At the r²SCAN level, Ag6 Ga1 (R-3) shows a theoretical band gap of 0.00 eV.

At the HSE level, Ba1 Ca1 Mg1 P2 (Cmc2_1) shows a theoretical band gap of 1.38 eV.

According to GW (G₀W₀@HSE06), CaAsP2 (P-1) has a theoretical band gap of 0.56 eV.

At the r²SCAN level, Ca1 Ir2 Ni4 (I4/mmm) shows a theoretical band gap of 0.00 eV.

At the HSE level, CsCu2TcBr8 (C2/m) shows a theoretical band gap of 0.32 eV.

At the HSE level, F5 O7 V4 (C2) shows a theoretical band gap of 0.00 eV.

At the HSE level, K2NaIrBr6 (R-3) shows a theoretical band gap of 2.87 eV.

At the HSE level, Pt5 Te1 Zn1 (P4/mmm) shows a theoretical band gap of 0.00 eV.